the gas-phase reaction IrH(PF3)4 → Ir(PF3)4 + H by RPBE//PBE0-D3(BJ) (remark: not checked against measurements) → reaction enthalpy at 298 K 308.2 kJ/mol
bimolecular gas-phase exchange ScBr3 + Si2H6 → ScHBr2 + SiH3SiH2Br by CCSD(T)//ωB97X-D3(BJ) (remark: not checked against measurements) → reaction enthalpy at 298 K 143.9 kJ/mol
gas-phase reaction HfCl4 + Si(OOH)(OSiH3)3 → Hf(OOSi(OSiH3)3)Cl3 + HCl, second reactant: a molecular model of a hydroperoxide; surface modeled: silica by r2SCAN-D4//ωB97X-D3(BJ) (remark: not checked against measurements; the new group bends back onto the metal, which a surface may not allow) → reaction enthalpy at 298 K -28.5 kJ/mol
gas-phase reaction AlBrI2 → AlI2 + Br by RPBE//PBE0-D3(BJ) (remark: not checked against measurements) → reaction enthalpy at 298 K 355.2 kJ/mol
gas-phase reaction Ir(acac)(cod) → Ir(cod) + acac, acac: acetylacetonate, cod: 1,5-cyclooctadiene by CCSD(T)//PBE0-D3(BJ) (remark: not checked against measurements) → reaction enthalpy at 298 K 496.0 kJ/mol
the gas-phase reaction Te(OiPr)2 + NH3 → Te(NH2)(OiPr) + iPrOH by PBE0-D3(BJ) (remark: not checked against measurements) → reaction enthalpy at 298 K 8.0 kJ/mol, reaction entropy at 298 K and 1 bar 42 J/(mol K)
gas-phase reaction Al(dmap)I2 → Al(CH3)I2 + CH3N(CH3)CH2CHO, dmap: 1-dimethylamino-2-propoxide by ωB97M-V//PBE0-D3(BJ) (remark: not checked against measurements) → reaction enthalpy at 298 K 297.1 kJ/mol
reaction NbI5(g) + Si2H6(g) → Nb(SiH3)I4(g) + SiH3I(g) by PW6B95-D3(BJ)//ωB97X-D3(BJ) (remark: not checked against measurements) → reaction enthalpy at 298 K 7.9 kJ/mol
the gas-phase reaction CH3NCO → CH3N + CO by r2SCAN-D4//PBE0-D3(BJ) (remark: not checked against measurements) → reaction enthalpy at 298 K 329.1 kJ/mol
the gas-phase reaction RuCl2(CO)3 → RuCl2(CO)2 + CO by CCSD(T)//PBE0-D3(BJ) (remark: not checked against measurements) → reaction enthalpy at 298 K 128.6 kJ/mol
gas-phase reaction SeHCl → Se + HCl by PBE0-D3(BJ) (remark: not checked against measurements) → reaction enthalpy at 298 K 140.6 kJ/mol, reaction entropy at 298 K and 1 bar 100 J/(mol K)
gas-phase reaction RuO4 + SiH(OSiH3)3 → RuH(O)3(OSi(OSiH3)3), second reactant: a molecular model of a hydride; surface modeled: silica by PBE0-D3(BJ)//ωB97X-D3(BJ) (remark: not checked against measurements; a species has a lower, rearranged form) → reaction enthalpy at 298 K -48.5 kJ/mol